Computed values

Compound; Functional; Remark; Result
cubic cobalt aluminide (110) deposited on cubic zinc sulfide (110); r²SCAN+rVV10; this method failed a lab check: work of separation; work of separation 1.25 J/m²
Fm-3m NaCl(110) on R-3c Ga2O3(01-12); r²SCAN+rVV10; -; "work of separation 0.665 J/m²; shortest distance across the interface 2.16 Å; interfacial dipole shift -0.991 eV"
cubic YPt3(100) deposited on B1 sodium iodide (100); r²SCAN+rVV10; this method failed a lab check: work of separation; work of separation 0.786 J/m²
hexagonal magnesium(0001) deposited on hexagonal Ti2AlC(0001); r²SCAN+rVV10; -; "work of separation 2.63 J/m²; shortest distance across the interface 2.83 Å; contact potential difference Φ(Mg) − Φ(Ti2AlC) -0.930 eV"
zircon-type gadolinium vanadate (110) deposited on cubic lead selenide (100); r²SCAN+rVV10; -; "work of separation 0.355 J/m²; shortest distance across the interface 2.59 Å; interfacial dipole shift 0.223 eV"
orthorhombic strontium zirconate (001) deposited on orthorhombic potassium niobate (010), fit 3; r²SCAN+rVV10; -; "work of separation 2.82 J/m²; shortest distance across the interface 2.01 Å; interfacial dipole shift -0.0343 eV"
P4/mmm CoPt(001) on P-3m1 ZrS2(0001); r²SCAN+rVV10; this method failed a lab check: work of separation; work of separation 1.60 J/m²
cubic potassium magnesium fluoride (100) deposited on tetragonal MgAs4(101); r²SCAN+rVV10; -; "work of separation 0.458 J/m²; shortest distance across the interface 1.93 Å; interfacial dipole shift -0.966 eV"
cubic SiC2N4(100) deposited on cubic germanium(100), fit 2; r²SCAN+rVV10; -; "work of separation 0.641 J/m²; shortest distance across the interface 1.89 Å; interfacial dipole shift 0.468 eV"
orthorhombic germanium monosulfide (001) deposited on cubic yttrium dititanate (110); r²SCAN+rVV10; -; "work of separation 0.623 J/m²; shortest distance across the interface 1.89 Å; interfacial dipole shift 1.34 eV"
F-43m GaP(100) on Pm-3m LaAlO3(100), fit 3; r²SCAN+rVV10; -; "work of separation 1.44 J/m²; shortest distance across the interface 1.85 Å; interfacial dipole shift 1.77 eV"
cubic calcium fluoride (110) deposited on cubic YNiBi(110); r²SCAN+rVV10; -; "work of separation 0.840 J/m²; shortest distance across the interface 2.22 Å; interfacial dipole shift -1.78 eV"
cubic MgAu(111) deposited on hexagonal boron nitride (0001); r²SCAN+rVV10; this method failed a lab check: work of separation; work of separation 0.420 J/m²
cubic aluminum phosphide (110) deposited on rhombohedral Y6WO12(01-12), fit 2; r²SCAN+rVV10; -; "work of separation 1.65 J/m²; shortest distance across the interface 1.77 Å; interfacial dipole shift 2.55 eV"
cubic lithium chloride (100) deposited on monoclinic hafnium triselenide (001); r²SCAN+rVV10; -; "work of separation 0.274 J/m²; shortest distance across the interface 3.19 Å; interfacial dipole shift 0.221 eV"
cubic trimolybdenum silicide (100) deposited on hexagonal aluminum nitride (10-10); r²SCAN+rVV10; this method failed a lab check: work of separation; work of separation 2.82 J/m²